PBEsol+SOC predicts that Hf$_2$NS in No. 194 has a density of states N(E) averaged over approximately E$_F$ ± 0.2 eV of 0.404 states/eV per atom.
AM05 gives MgY$_2$Cu in No. 99 a density of states N(E) averaged over approximately E$_F$ ± 0.2 eV of 1.314 states/eV per atom and a mean Fermi speed of 2.903 10⁵ m/s.